DFT results

At the PBEsol level, Si: silicon with 3 Ag and 1 H added, structure c43539 shows an energy referenced to the starting point of 0.69 eV.